r2SCAN+U and HSE06 run on Pr2NiZrO6 [P21/c, monoclinic] finished: strongest infrared line = 365 cm-1, strongest infrared line's intensity = 1307 km/mol, total infrared intensity = 9490 km/mol, highest polar longitudinal frequency = 651 cm-1
r2SCAN+rVV10 and r2SCAN run on alpha-beryllium iodide finished: strongest infrared line = 374 cm-1, strongest infrared line's intensity = 609 km/mol, total infrared intensity = 998 km/mol, highest polar longitudinal frequency = 480 cm-1
r2SCAN+rVV10 and r2SCAN run on BaP3 [C2/m] finished: strongest infrared line = 122 cm-1, strongest infrared line's intensity = 158 km/mol, total infrared intensity = 658 km/mol, highest polar longitudinal frequency = 434 cm-1
DFT-r2SCAN run on Ca2InAlO5 [Cmc21] finished: strongest infrared line = 314 cm-1, strongest infrared line's intensity = 990 km/mol, total infrared intensity = 6280 km/mol, highest polar longitudinal frequency = 784 cm-1